Q: What does r²SCAN give for a Ga atom (bonded to 4 O; 3.24 Å from the defect) at interstitial H (charge +1; as a hydroxyl; nearest metals In at 2.3 Å, Ga at 2.4 Å, In at 2.5 Å, Ga at 2.6 Å and Ga at 2.9 Å) in InGaZnO$_4$ with an amorphous structure (remark: not checked against measurements; a learned potential made the glass; without the cell's charged background, about 0.2 eV higher per unit of positive charge; with the core hole its sign may differ)?
A: The initial-state Ga 1s binding-energy shift (relative to its element's mean in the defect-free film) is -0.02 eV and the initial-state Ga 1s binding-energy shift (relative to the same atom without the defect) is 0.15 eV.